Relaxed structures from a DFT study of the reaction O-H* + Al(iBu)3 → O-Al(iBu)2* + isobutane (first ligand exchange) on hydroxylated α-Al2O3(0001), with 15.3 bridging OH per nm²

They can include metastable forms, forms that only their symmetry keeps from distorting, and reference structures, such as a clean host or a free molecule. Many lattices were held, and may come from another functional. Learned potentials proposed many of the starting structures, and made any amorphous part.

A slab (50 Al, 12 C, 48 H and 84 O atoms), relaxed in r2SCAN+rVV10 with the first 35 atoms held:
194
Lattice="12.5758 0 0 -6.2879 10.891 0 0 0 25" pbc="T T F"
Al 0.001 0 6
Al 8.085 1.556 6
Al 3.594 3.112 6
Al -0.897 4.668 6
Al 7.187 6.224 6
Al 2.696 7.78 6
Al -1.796 9.335 6
O 11.002 0.59 6.137
O 1.299 1.069 6.137
O 3.871 1.453 6.137
O 6.511 2.146 6.137
O 9.383 2.625 6.137
O -0.621 3.009 6.137
O 2.019 3.702 6.137
O 4.892 4.181 6.137
O 7.464 4.565 6.137
O -2.472 5.258 6.137
O 0.401 5.737 6.137
O 2.972 6.121 6.137
O 5.612 6.814 6.137
O -4.091 7.293 6.137
O -1.519 7.677 6.137
O 1.121 8.369 6.137
O 3.994 8.848 6.137
O 6.565 9.233 6.137
O -3.37 9.925 6.137
O -0.498 10.404 6.137
O 2.074 10.788 6.137
Al 5.39 1.038 7.002
Al 0.899 2.594 7.002
Al 8.984 4.149 7.002
Al 4.492 5.705 7.002
Al 0.001 7.261 7.002
Al -4.49 8.817 7.002
Al 3.594 10.373 7.002
Al 2.695 0.519 7.277
Al 10.78 2.076 7.28
Al 6.289 3.632 7.277
Al 1.797 5.186 7.28
Al -2.694 6.741 7.279
Al 5.392 8.298 7.278
Al 0.899 9.854 7.278
O 4.274 0.068 8.273
O 6.789 0.559 8.277
O 9.595 0.928 8.281
O -0.216 1.622 8.277
O 2.296 2.116 8.274
O 5.106 2.488 8.276
O 7.868 3.178 8.276
O 10.381 3.67 8.276
O 0.616 4.045 8.277
O 3.378 4.736 8.279
O 5.89 5.225 8.274
O 8.701 5.598 8.277
O -1.112 6.29 8.278
O 1.397 6.789 8.283
O 4.211 7.159 8.28
O 6.973 7.845 8.277
O -3.094 8.337 8.272
O -0.278 8.712 8.282
O 2.48 9.4 8.282
O 4.989 9.891 8.279
O -4.775 10.266 8.274
Al 8.083 1.559 9.149
Al 2.702 7.779 9.148
Al -1.801 9.333 9.143
Al -6.285 10.889 9.149
Al 3.591 3.112 9.15
Al -0.896 4.668 9.152
Al 7.19 6.219 9.15
Al 5.381 1.047 9.599
Al 0.896 2.593 9.607
Al 8.983 4.148 9.609
Al 4.495 5.702 9.608
Al 0 7.264 9.613
Al -4.493 8.812 9.606
Al 3.594 10.374 9.608
O 2.965 6.344 10.448
O 5.81 6.698 10.45
O -0.701 10.302 10.439
O 8.357 0.094 10.478
O 11.191 0.474 10.459
O 1.113 0.96 10.456
O 3.866 1.68 10.456
O 6.699 2.027 10.46
O 9.195 2.509 10.454
O -0.622 3.234 10.457
O 2.204 3.59 10.461
O 4.708 4.073 10.463
O 7.465 4.783 10.461
O -2.285 5.143 10.463
O 0.215 5.634 10.463
O 8.304 7.183 10.462
O -1.525 7.9 10.451
O 1.328 8.277 10.491
O 3.798 8.754 10.489
O 6.565 9.454 10.456
O -3.189 9.81 10.458
Al 0.849 9.867 11.345
Al 2.693 0.516 11.38
Al 10.786 2.071 11.385
Al 6.294 3.623 11.39
Al 1.796 5.181 11.385
Al -2.689 6.738 11.391
Al 5.41 8.291 11.381
Al 12.558 0.016 11.717
Al 8.073 1.57 11.718
Al 3.572 3.13 11.718
Al -0.921 4.682 11.724
Al 7.173 6.236 11.718
Al 2.702 7.772 11.715
Al -1.823 9.349 11.712
O 9.614 1.086 12.533
O 4.255 7.297 12.504
O -0.251 8.885 12.503
O 6.944 0.42 12.566
H 4.813 0.618 12.617
O -0.416 1.54 12.607
O 2.444 1.999 12.599
H 0.338 2.155 12.641
O 5.113 2.65 12.566
O 7.662 3.082 12.626
O -2.049 3.548 12.596
O 0.625 4.217 12.562
O 3.168 4.655 12.615
O 6.045 5.105 12.603
H 3.926 5.266 12.635
O 8.712 5.766 12.566
O -1.318 6.208 12.62
O 1.547 6.681 12.593
H -0.56 6.818 12.633
O 6.774 7.761 12.617
O -2.934 8.224 12.607
H 7.53 8.374 12.648
O 5.145 9.769 12.602
O -4.766 10.432 12.559
O -2.219 10.881 12.599
H 8.419 3.695 12.659
H 3.112 9.918 12.706
O 2.377 9.271 12.844
H 2.821 1.719 13.438
H -1.702 3.268 13.449
H 6.421 4.836 13.446
H 4.447 7.393 13.439
H -0.061 8.98 13.445
H 5.515 9.472 13.439
H 7.119 0.241 13.493
H 9.758 1.288 13.459
H 5.272 2.909 13.475
H 0.794 4.437 13.479
H 8.879 6.015 13.476
H 1.883 6.406 13.453
H -2.569 7.966 13.459
H -4.603 10.67 13.473
H 11.018 0.424 14.497
H 3.179 6.646 14.647
H -1.285 9.913 14.558
Al 2.238 9.121 14.788
H 8.508 0.784 15.045
H 0.048 7.755 15.054
H 10.001 2.608 15.278
C 3.275 7.48 15.361
H 4.363 7.684 15.373
C 0.354 8.75 15.424
C 9.14 0.002 15.505
C 10.593 0.514 15.504
C -0.904 9.634 15.549
H -2.249 7.929 15.748
H 6.403 0.666 15.754
H -0.884 2.384 15.793
C 10.672 1.993 15.893
H 3.425 4.835 16.141
H 5.235 9.533 16.13
C 5.67 0.05 16.282
C -2.033 8.878 16.253
H -2.958 9.464 16.289
H 12.517 0.082 16.422
H 4.756 0.643 16.401
C 5.204 10.586 16.425
H 0.662 8.532 16.465
H 8.789 0.004 16.552
H 1.844 6.657 16.741
C 2.923 6.87 16.732
H 10.356 2.135 16.933
C 3.651 5.542 16.947
H 4.736 5.703 16.952
H -1.747 8.633 17.282
H -0.217 10.745 17.284
H 4.838 10.622 17.458
H 2.703 8.781 17.768
H 3.378 5.074 17.899
C 3.221 7.824 17.884
H 4.294 8.038 17.933
H 2.922 7.393 18.845

A slab (49 Al, 21 H and 84 O atoms), relaxed in r2SCAN+rVV10 with the first 35 atoms held:
154
Lattice="12.5758 0 0 -6.2879 10.891 0 0 0 25" pbc="T T F"
Al 0.001 0 6
Al 8.085 1.556 6
Al 3.594 3.112 6
Al -0.897 4.668 6
Al 7.187 6.224 6
Al 2.696 7.78 6
Al -1.796 9.335 6
O 11.002 0.59 6.137
O 1.299 1.069 6.137
O 3.871 1.453 6.137
O 6.511 2.146 6.137
O 9.383 2.625 6.137
O -0.621 3.009 6.137
O 2.019 3.702 6.137
O 4.892 4.181 6.137
O 7.464 4.565 6.137
O -2.472 5.258 6.137
O 0.401 5.737 6.137
O 2.972 6.121 6.137
O 5.612 6.814 6.137
O -4.091 7.293 6.137
O -1.519 7.677 6.137
O 1.121 8.369 6.137
O 3.994 8.848 6.137
O 6.565 9.233 6.137
O -3.37 9.925 6.137
O -0.498 10.404 6.137
O 2.074 10.788 6.137
Al 5.39 1.038 7.002
Al 0.899 2.594 7.002
Al 8.984 4.149 7.002
Al 4.492 5.705 7.002
Al 0.001 7.261 7.002
Al -4.49 8.817 7.002
Al 3.594 10.373 7.002
Al 2.699 0.52 7.278
Al 10.78 2.075 7.28
Al 6.286 3.629 7.279
Al 1.795 5.186 7.282
Al -2.69 6.743 7.275
Al 5.388 8.3 7.276
Al 0.898 9.853 7.279
O 4.278 0.067 8.278
O 6.789 0.562 8.274
O 9.601 0.933 8.279
O -0.216 1.621 8.277
O 2.294 2.116 8.279
O 5.103 2.493 8.28
O 7.864 3.182 8.286
O 10.374 3.669 8.275
O 0.612 4.037 8.274
O 3.375 4.735 8.284
O 5.885 5.228 8.283
O 8.693 5.598 8.277
O -1.119 6.286 8.267
O 1.402 6.776 8.278
O 4.207 7.154 8.283
O 6.971 7.846 8.28
O -3.089 8.338 8.275
O -0.283 8.709 8.267
O 2.491 9.403 8.279
O 4.996 9.892 8.279
O -4.765 10.268 8.271
Al 0.012 0.008 9.138
Al -0.9 4.665 9.144
Al 7.186 6.225 9.134
Al 8.086 1.551 9.156
Al 3.583 3.111 9.16
Al 2.694 7.78 9.16
Al -1.779 9.335 9.156
Al 5.384 1.038 9.606
Al 0.897 2.604 9.622
Al 8.97 4.146 9.605
Al 4.467 5.703 9.606
Al 0.004 7.245 9.605
Al -4.457 8.822 9.592
Al 3.588 10.368 9.609
O 0.176 5.6 10.432
O -1.51 7.886 10.449
O 1.309 8.284 10.413
O 6.596 9.475 10.43
O 8.365 0.129 10.459
O 11.191 0.465 10.466
O 1.12 0.961 10.464
O 3.866 1.679 10.456
O 6.69 2.04 10.461
O 9.18 2.52 10.468
O -0.646 3.208 10.459
O 2.188 3.599 10.489
O 4.69 4.085 10.476
O 7.441 4.804 10.475
O -2.313 5.137 10.459
O 2.981 6.339 10.495
O 5.783 6.717 10.476
O 8.31 7.189 10.457
O 3.819 8.725 10.481
O -3.165 9.797 10.465
O -0.676 10.3 10.452
Al 5.435 8.36 11.272
Al 2.724 0.49 11.382
Al 10.761 2.051 11.388
Al 6.264 3.631 11.356
Al -2.655 6.736 11.39
Al 0.916 9.87 11.385
Al 1.717 5.223 11.483
Al -0.003 0.043 11.711
Al 8.049 1.594 11.737
Al 3.537 3.122 11.728
Al -0.964 4.636 11.703
Al 7.212 6.273 11.689
Al 2.547 7.716 11.734
Al -1.751 9.319 11.735
O 5.109 2.721 12.549
H 4.869 0.541 12.635
O 6.926 0.461 12.59
O 9.587 1.086 12.558
O -0.44 1.528 12.635
O 2.451 1.941 12.599
O 7.616 3.149 12.615
O 10.473 3.521 12.591
H 8.386 3.747 12.646
O 0.537 4.178 12.604
O 5.952 5.255 12.618
O 8.703 5.773 12.576
O -1.311 6.156 12.622
O 1.429 6.67 12.57
O 6.761 7.789 12.585
O -2.89 8.197 12.617
H 7.497 8.429 12.633
O -0.202 8.955 12.596
O 2.337 9.291 12.596
O 5.154 9.743 12.578
H 3.091 9.904 12.574
O -4.768 10.399 12.56
O -2.196 10.848 12.609
H 0.283 2.181 12.689
O 3.036 4.553 12.677
H 4.865 6.373 12.695
H -0.404 6.545 12.662
O 4.264 7.216 12.69
H 0.237 8.095 12.765
H 3.6 5.163 13.138
H 7.185 0.069 13.429
H 2.834 1.684 13.441
H -1.705 3.279 13.432
H 0.712 4.634 13.434
H -2.453 7.926 13.431
H 5.614 9.471 13.378
H 9.779 1.298 13.472
H 5.377 2.708 13.465
H 6.299 4.942 13.461
H 8.879 6.065 13.472
H 4.37 7.668 13.536
H -4.58 10.672 13.459

A slab (50 Al, 8 C, 38 H and 84 O atoms), relaxed in r2SCAN+rVV10 with the first 35 atoms held:
180
Lattice="12.5758 0 0 -6.2879 10.891 0 0 0 25" pbc="T T F"
Al 0.001 0 6
Al 8.085 1.556 6
Al 3.594 3.112 6
Al -0.897 4.668 6
Al 7.187 6.224 6
Al 2.696 7.78 6
Al -1.796 9.335 6
O 11.002 0.59 6.137
O 1.299 1.069 6.137
O 3.871 1.453 6.137
O 6.511 2.146 6.137
O 9.383 2.625 6.137
O -0.621 3.009 6.137
O 2.019 3.702 6.137
O 4.892 4.181 6.137
O 7.464 4.565 6.137
O -2.472 5.258 6.137
O 0.401 5.737 6.137
O 2.972 6.121 6.137
O 5.612 6.814 6.137
O -4.091 7.293 6.137
O -1.519 7.677 6.137
O 1.121 8.369 6.137
O 3.994 8.848 6.137
O 6.565 9.233 6.137
O -3.37 9.925 6.137
O -0.498 10.404 6.137
O 2.074 10.789 6.137
Al 5.391 1.038 7.002
Al 0.899 2.594 7.002
Al 8.984 4.149 7.002
Al 4.492 5.705 7.002
Al 0.001 7.261 7.002
Al -4.491 8.817 7.002
Al 3.594 10.373 7.002
Al 2.695 0.517 7.278
Al 10.778 2.073 7.279
Al 6.29 3.63 7.276
Al 1.797 5.191 7.278
Al -2.694 6.744 7.278
Al 5.389 8.298 7.278
Al 0.899 9.854 7.28
O 4.273 0.069 8.282
O 6.785 0.559 8.278
O 9.598 0.932 8.278
O -0.216 1.625 8.285
O 2.294 2.115 8.28
O 5.105 2.484 8.275
O 7.872 3.175 8.279
O 10.387 3.664 8.279
O 0.612 4.041 8.278
O 3.375 4.734 8.274
O 5.892 5.225 8.27
O 8.704 5.596 8.274
O -1.111 6.291 8.279
O 1.398 6.785 8.279
O 4.212 7.157 8.272
O 6.973 7.845 8.277
O -3.095 8.34 8.273
O -0.284 8.714 8.274
O 2.479 9.404 8.279
O 4.99 9.895 8.275
O -4.777 10.269 8.278
Al 3.595 3.115 9.134
Al -0.898 4.669 9.145
Al 7.193 6.219 9.147
Al 6.283 10.887 9.149
Al 8.086 1.551 9.153
Al 2.703 7.789 9.165
Al -1.796 9.333 9.152
Al 5.386 1.038 9.609
Al 0.894 2.59 9.603
Al 8.983 4.141 9.608
Al 4.503 5.71 9.594
Al 0.001 7.269 9.608
Al -4.498 8.815 9.605
Al 3.585 10.368 9.614
O 4.712 4.067 10.435
O -2.278 5.132 10.449
O 2.986 6.363 10.427
O -1.527 7.909 10.445
O 8.356 0.124 10.462
O 11.182 0.475 10.467
O 1.1 0.962 10.469
O 3.849 1.683 10.466
O 6.692 2.035 10.464
O 9.203 2.516 10.469
O -0.597 3.226 10.504
O 2.179 3.602 10.472
O 7.466 4.785 10.456
O 0.226 5.613 10.461
O 5.806 6.694 10.453
O 8.301 7.184 10.455
O 1.303 8.261 10.463
O 3.799 8.744 10.467
O 6.554 9.448 10.457
O -3.194 9.814 10.462
O -0.694 10.303 10.467
Al 1.841 5.263 11.328
Al 2.676 0.514 11.371
Al 10.782 2.064 11.405
Al 6.294 3.627 11.385
Al -2.692 6.741 11.364
Al 5.374 8.275 11.386
Al 0.897 9.854 11.391
Al 8.062 1.574 11.724
Al 3.586 3.138 11.681
Al -0.905 4.678 11.708
Al 7.172 6.237 11.715
Al -1.828 9.371 11.725
Al 6.24 10.862 11.716
Al 2.639 7.78 11.777
O 3.181 4.659 12.524
O -1.3 6.23 12.53
H -0.583 6.889 12.545
O 4.223 7.304 12.535
O -0.285 8.886 12.55
O -4.772 10.451 12.55
O 4.032 0.02 12.613
O 6.925 0.45 12.595
O 9.604 1.105 12.571
O 2.362 2.085 12.611
O 5.093 2.657 12.567
O 7.657 3.096 12.621
O -2.01 3.554 12.611
O 6.042 5.105 12.592
H 3.897 5.311 12.61
O 8.718 5.765 12.555
O 1.582 6.625 12.626
O 6.765 7.754 12.615
O -2.942 8.224 12.603
H 7.524 8.362 12.639
O 2.256 9.324 12.635
O 5.118 9.747 12.6
H 4.792 0.629 12.651
O -0.442 1.478 12.654
H 0.412 1.928 12.688
H 8.402 3.722 12.65
H 3.021 9.926 12.66
O 0.626 4.353 12.81
H 1.092 3.499 12.893
H 7.272 0.173 13.447
H 6.405 4.841 13.442
H -2.56 7.94 13.441
H 9.764 1.34 13.487
H 2.73 1.807 13.458
H 5.233 2.946 13.471
H -1.667 3.319 13.479
H 8.877 6.017 13.467
H 4.383 7.445 13.469
H -0.076 9.009 13.477
H 5.457 9.468 13.455
H -4.567 10.578 13.476
Al 1.221 5.686 14.085
H 4.409 5.668 14.548
H -1.922 5.241 14.59
H -0.666 7.355 14.819
H 2.8 3.87 15.068
H 2.984 7.649 15.147
C -0.253 6.418 15.225
C 2.563 4.91 15.345
H -0.261 3.634 15.512
C -1.432 5.483 15.541
C 3.88 5.68 15.511
C 3.619 7.14 15.885
H -2.858 7.068 15.987
H 4.551 7.71 15.981
C -0.96 4.171 16.167
H 0.212 6.701 16.186
H 5.04 4 16.268
H 2.089 4.849 16.339
H -1.801 3.502 16.383
C -2.479 6.144 16.439
C 4.816 5.039 16.536
H 9.241 5.485 16.63
H 5.766 5.581 16.621
H 3.098 7.2 16.848
H -0.432 4.356 17.109
H -2.043 6.415 17.407
H 4.349 5.025 17.527

A slab (50 Al, 8 C, 38 H and 84 O atoms), relaxed in r2SCAN+rVV10 with the first 35 atoms held:
180
Lattice="12.5758 0 0 -6.2879 10.891 0 0 0 25" pbc="T T F"
Al 0.001 0 6
Al 8.085 1.556 6
Al 3.594 3.112 6
Al -0.897 4.668 6
Al 7.187 6.224 6
Al 2.696 7.78 6
Al -1.796 9.335 6
O 11.002 0.59 6.137
O 1.299 1.069 6.137
O 3.871 1.453 6.137
O 6.511 2.146 6.137
O 9.383 2.625 6.137
O -0.621 3.009 6.137
O 2.019 3.702 6.137
O 4.892 4.181 6.137
O 7.464 4.565 6.137
O -2.472 5.258 6.137
O 0.401 5.737 6.137
O 2.972 6.121 6.137
O 5.612 6.814 6.137
O -4.091 7.293 6.137
O -1.519 7.677 6.137
O 1.121 8.369 6.137
O 3.994 8.848 6.137
O 6.565 9.233 6.137
O -3.37 9.925 6.137
O -0.498 10.404 6.137
O 2.074 10.789 6.137
Al 5.391 1.038 7.002
Al 0.899 2.594 7.002
Al 8.984 4.149 7.002
Al 4.492 5.705 7.002
Al 0.001 7.261 7.002
Al -4.491 8.817 7.002
Al 3.594 10.373 7.002
Al 2.696 0.517 7.279
Al 10.778 2.074 7.279
Al 6.29 3.63 7.277
Al 1.796 5.191 7.277
Al -2.694 6.743 7.278
Al 5.39 8.298 7.278
Al 0.9 9.854 7.28
O 4.273 0.069 8.283
O 6.785 0.558 8.278
O 9.598 0.932 8.278
O -0.217 1.626 8.285
O 2.294 2.117 8.28
O 5.105 2.484 8.275
O 7.871 3.175 8.279
O 10.387 3.664 8.279
O 0.612 4.042 8.279
O 3.376 4.733 8.274
O 5.892 5.225 8.27
O 8.704 5.596 8.273
O -1.111 6.291 8.28
O 1.398 6.784 8.278
O 4.213 7.158 8.27
O 6.973 7.845 8.276
O -3.095 8.34 8.273
O -0.285 8.714 8.274
O 2.48 9.405 8.277
O 4.991 9.895 8.275
O -4.777 10.27 8.278
Al 3.596 3.115 9.135
Al -0.899 4.67 9.147
Al 7.193 6.219 9.147
Al 6.283 10.888 9.149
Al 8.086 1.551 9.154
Al 2.702 7.788 9.162
Al -1.796 9.332 9.152
Al 5.385 1.036 9.61
Al 0.895 2.592 9.604
Al 8.983 4.141 9.608
Al 4.504 5.71 9.592
Al 0.001 7.271 9.609
Al -4.497 8.815 9.604
Al 3.586 10.37 9.614
O 4.712 4.067 10.435
O -2.279 5.133 10.448
O 2.99 6.365 10.422
O -1.528 7.906 10.447
O 8.356 0.124 10.463
O 11.183 0.476 10.467
O 1.101 0.963 10.469
O 3.849 1.684 10.465
O 6.691 2.034 10.464
O 9.202 2.515 10.468
O -0.595 3.229 10.506
O 2.177 3.604 10.474
O 7.466 4.785 10.455
O 0.223 5.616 10.467
O 5.807 6.695 10.452
O 8.301 7.183 10.453
O 1.306 8.264 10.459
O 3.801 8.746 10.467
O 6.555 9.449 10.457
O -3.193 9.814 10.461
O -0.694 10.301 10.468
Al 1.842 5.268 11.326
Al 2.677 0.515 11.37
Al 10.783 2.065 11.407
Al 6.292 3.625 11.384
Al -2.695 6.739 11.363
Al 5.379 8.277 11.385
Al 0.897 9.853 11.394
Al 8.063 1.573 11.725
Al 3.583 3.139 11.683
Al -0.906 4.679 11.713
Al 7.17 6.235 11.713
Al -1.828 9.369 11.727
Al 6.241 10.865 11.716
Al 2.65 7.788 11.768
O 3.181 4.662 12.523
O -1.316 6.22 12.546
O 4.229 7.305 12.533
O -0.286 8.883 12.55
O -4.771 10.452 12.55
O 4.032 0.019 12.613
O 6.922 0.449 12.593
O 9.605 1.106 12.574
O 2.364 2.084 12.614
O 5.092 2.658 12.567
O 7.657 3.095 12.62
O -2.017 3.553 12.602
H 8.402 3.722 12.647
O 6.042 5.103 12.591
H 3.9 5.314 12.601
O 8.714 5.762 12.554
O 1.593 6.634 12.611
H -0.6 6.882 12.556
O 6.768 7.754 12.614
O -2.947 8.225 12.601
H 7.528 8.361 12.635
O 2.258 9.326 12.635
O 5.122 9.748 12.601
H 4.793 0.627 12.651
O -0.437 1.484 12.653
H 0.418 1.933 12.675
H 3.018 9.934 12.663
O 0.62 4.378 12.832
H 1.075 3.522 12.936
H 7.258 0.17 13.449
H 6.409 4.835 13.438
H -2.573 7.953 13.445
H 9.763 1.347 13.488
H 2.736 1.798 13.456
H 5.237 2.944 13.471
H -1.693 3.338 13.481
H 8.874 6.029 13.46
H 4.392 7.453 13.466
H -0.071 8.964 13.48
H 5.467 9.468 13.453
H -4.567 10.582 13.475
Al 1.253 5.728 14.086
H 4.421 5.573 14.523
H -0.861 7.179 14.667
H 2.744 3.829 15.048
H -2.124 4.876 15.012
C -0.068 6.685 15.245
H 3.121 7.604 15.206
C 2.557 4.876 15.338
H -0.659 3.937 15.363
C 3.914 5.579 15.497
H 0.499 7.502 15.726
C -1.408 4.61 15.8
C 3.737 7.039 15.918
H 4.702 7.552 16.018
H 5.004 3.821 16.176
H 2.095 4.824 16.338
C -0.751 5.873 16.357
H -2.6 7 16.445
C 4.839 4.861 16.48
H -1.944 4.051 16.575
H 5.817 5.352 16.56
H 3.231 7.1 16.889
H 0.018 5.556 17.077
C -1.786 6.7 17.119
H 4.394 4.837 17.481
H -1.341 7.614 17.522
H -2.234 6.142 17.949

A slab (50 Al, 8 C, 38 H and 84 O atoms), relaxed in r2SCAN+rVV10 with the first 35 atoms held:
180
Lattice="12.5758 0 0 -6.2879 10.891 0 0 0 25" pbc="T T F"
Al 0.001 0 6
Al 8.085 1.556 6
Al 3.594 3.112 6
Al -0.897 4.668 6
Al 7.187 6.224 6
Al 2.696 7.78 6
Al -1.796 9.335 6
O 11.002 0.59 6.137
O 1.299 1.069 6.137
O 3.871 1.453 6.137
O 6.511 2.146 6.137
O 9.383 2.625 6.137
O -0.621 3.009 6.137
O 2.019 3.702 6.137
O 4.892 4.181 6.137
O 7.464 4.565 6.137
O -2.472 5.258 6.137
O 0.401 5.737 6.137
O 2.972 6.121 6.137
O 5.612 6.814 6.137
O -4.091 7.293 6.137
O -1.519 7.677 6.137
O 1.121 8.369 6.137
O 3.994 8.848 6.137
O 6.565 9.233 6.137
O -3.37 9.925 6.137
O -0.498 10.404 6.137
O 2.074 10.789 6.137
Al 5.391 1.038 7.002
Al 0.899 2.594 7.002
Al 8.984 4.149 7.002
Al 4.492 5.705 7.002
Al 0.001 7.261 7.002
Al -4.491 8.817 7.002
Al 3.594 10.373 7.002
Al 2.695 0.517 7.278
Al 10.778 2.073 7.28
Al 6.29 3.63 7.276
Al 1.796 5.191 7.277
Al -2.694 6.744 7.278
Al 5.39 8.298 7.278
Al 0.899 9.854 7.28
O 4.272 0.069 8.282
O 6.785 0.559 8.278
O 9.598 0.932 8.278
O -0.217 1.625 8.286
O 2.294 2.115 8.279
O 5.105 2.484 8.275
O 7.872 3.175 8.28
O 10.387 3.664 8.28
O 0.611 4.041 8.279
O 3.375 4.733 8.273
O 5.893 5.226 8.271
O 8.704 5.596 8.275
O -1.111 6.291 8.28
O 1.397 6.785 8.278
O 4.213 7.157 8.27
O 6.973 7.845 8.277
O -3.095 8.34 8.273
O -0.285 8.715 8.273
O 2.48 9.405 8.278
O 4.99 9.895 8.275
O -4.778 10.269 8.279
Al 3.595 3.115 9.132
Al -0.899 4.669 9.148
Al 7.193 6.219 9.149
Al 8.086 1.551 9.154
Al 2.702 7.789 9.161
Al -1.797 9.333 9.151
Al 6.283 10.887 9.151
Al 5.385 1.038 9.608
Al 0.894 2.59 9.603
Al 8.984 4.142 9.609
Al 4.504 5.71 9.593
Al 0.001 7.27 9.607
Al -4.499 8.814 9.606
Al 3.586 10.369 9.614
O 4.712 4.065 10.433
O 2.987 6.365 10.419
O -1.527 7.909 10.445
O 8.356 0.125 10.462
O 11.183 0.476 10.469
O 1.1 0.961 10.47
O 3.848 1.683 10.464
O 6.692 2.035 10.464
O 9.204 2.517 10.471
O -0.593 3.227 10.509
O 2.178 3.602 10.47
O 7.466 4.784 10.458
O -2.277 5.13 10.452
O 0.226 5.612 10.462
O 5.806 6.693 10.455
O 8.302 7.182 10.456
O 1.304 8.265 10.457
O 3.8 8.744 10.468
O 6.553 9.447 10.459
O -3.194 9.814 10.461
O -0.695 10.303 10.466
Al 1.843 5.268 11.32
Al 2.676 0.513 11.37
Al 10.784 2.065 11.407
Al 6.292 3.627 11.386
Al -2.691 6.74 11.364
Al 5.375 8.272 11.391
Al 0.897 9.855 11.389
Al 8.063 1.574 11.724
Al 3.584 3.136 11.678
Al -0.898 4.68 11.717
Al 7.171 6.235 11.717
Al -1.829 9.37 11.724
Al 6.239 10.86 11.718
Al 2.644 7.786 11.768
O 3.176 4.659 12.512
O -1.301 6.232 12.532
H -0.581 6.889 12.547
O 4.219 7.299 12.536
O -0.286 8.887 12.549
O -4.772 10.45 12.55
O 4.032 0.019 12.612
O 6.924 0.45 12.594
H 4.792 0.628 12.649
O 9.604 1.107 12.573
O 2.364 2.084 12.613
O 5.091 2.657 12.564
O 7.656 3.096 12.622
O -2.004 3.553 12.616
O 6.039 5.105 12.596
H 3.89 5.31 12.625
O 8.719 5.763 12.557
O 1.577 6.636 12.605
O 6.766 7.753 12.617
O -2.943 8.224 12.603
H 7.525 8.361 12.639
O 2.256 9.326 12.633
O 5.118 9.745 12.602
O -0.44 1.478 12.656
H 0.414 1.929 12.684
H 8.4 3.724 12.651
H 3.02 9.93 12.659
O 0.636 4.364 12.836
H 1.098 3.508 12.907
H 7.272 0.168 13.445
H 6.405 4.837 13.443
H -2.561 7.94 13.44
H 9.763 1.342 13.488
H 2.737 1.802 13.456
H 5.234 2.937 13.47
H -1.657 3.312 13.48
H 8.879 6.016 13.468
H 4.36 7.434 13.475
H -0.078 9.017 13.475
H 5.452 9.464 13.458
H -4.567 10.575 13.476
Al 1.271 5.722 14.085
H -1.877 5.202 14.59
H 3.628 4.839 14.841
H -0.655 7.338 14.794
C -0.23 6.416 15.222
H 2.958 7.856 15.214
C 2.693 5.107 15.353
H 4.586 7.155 15.422
H -0.215 3.623 15.521
C -1.393 5.465 15.54
H 2.338 4.164 15.808
C 3.635 7.374 15.931
H -2.85 7.029 15.956
C -0.897 4.17 16.183
H 0.205 6.73 16.186
H -1.726 3.5 16.438
C -2.455 6.119 16.425
C 3.048 6.077 16.489
H 9.277 5.448 16.625
H 3.856 8.099 16.721
H 4.96 5.189 16.986
H 2.132 6.337 17.038
H -0.346 4.381 17.107
H -2.026 6.416 17.389
C 4.024 5.46 17.49
H 3.61 4.548 17.93
H 4.272 6.15 18.305
